MS2 run on orthorhombic Cs2 I6 Pb1 Sn1 (Pmc21) (remark: doubtful: it includes the strain energy of another functional's geometry) finished: E_f = -1.11 eV per atom
MACE-MPA-0+D3(BJ) (machine-learned potential) run on triclinic Ge3 N4 O2 Si1 (P1) finished: E_f = -0.97 eV per atom
DFT (PBE) run on monoclinic Mg1 O2 Zn1 (Pm) finished: E_f = -2.01 eV per atom
rVV10 run on monoclinic Nb1 Sb1 Se4 (P2/m), nanosheet, thickness 1 layer (remark: doubtful: it includes the strain energy of another functional's geometry) finished: E_f = -0.33 eV per atom
r2SCAN meta-GGA run on rhombohedral C2 Hf1 Zr1 (R-3m) finished: E_f = -1.10 eV per atom
DFT (PBEsol) run on orthorhombic Cd1 Se2 Zn1 (Pmc21) finished: E_f = -0.60 eV per atom
SevenNet-l3i5 (machine-learned potential) run on rhombohedral Cd5 S3 Se2 (R3m) finished: E_f = -0.64 eV per atom
PBE+D3(BJ) run on TiS2 (P-3m1), sheet, 1 layer finished: E_f = -1.32 eV per atom
DFT-LDA run on monoclinic Se2 Sn1 Te2 Ti1 (Pm) (remark: doubtful: it includes the strain energy of another functional's geometry) finished: E_f = -0.54 eV per atom
WC run on rhombohedral Ga2 Mg1 O4 (R3m) (remark: doubtful: it includes the strain energy of another functional's geometry) finished: E_f = -2.20 eV per atom
DFT (PBEsol) run on orthorhombic Bi1 Ge1 Sc1 Se2 Te2 (Pmm2) (remark: doubtful: it includes the strain energy of another functional's geometry) finished: E_f = -0.53 eV per atom
DFT (PBE) run on orthorhombic Cd1 O2 Zn1 (Cmmm) finished: E_f = -1.19 eV per atom
DFT (PBE) run on monoclinic Al4 Ga1 In2 N8 Sc1 (Cm) finished: E_f = -0.85 eV per atom
AM05 run on orthorhombic Cd3 Se3 Te1 Zn1 (Amm2) finished: E_f = -0.47 eV per atom
r2SCAN+D3(BJ) run on NbMoReS6 (Cm), sheet, 1 layer finished: E_f = -0.99 eV per atom
DFT (PBEsol) run on monoclinic As1 B5 P7 Sc3 (Pm) finished: E_f = -0.39 eV per atom